Computed values

Calculations on the reaction Ru(C6H6)(chd)* + O* → Ru(C6H6)* + cyclo[CH(O)CH2CH2CHCHCH]* on Ru(0001) precovered with 5.0 O per nm² (1.59 nm² cell, chd: 1,3-cyclohexadiene) with rev-vdW-DF2 (remark: this method missed its lab check on clean surfaces' barriers; only an estimate, as no saddle converged) yield a reaction barrier referenced to the separately adsorbed reactants of 4.63 eV.